| compound | space group | system | functional | lowest zone-center optical phonon frequency (negative if imaginary) [1/cm] | average ε_∞ | long-wavelength index of refraction (isotropic average) |
|---|---|---|---|---|---|---|
| KGeO6I | P312 | +2.4% [1-100] uniaxial strain | r2SCAN+D3(BJ) | 113.5 | 2.941 | 1.715 |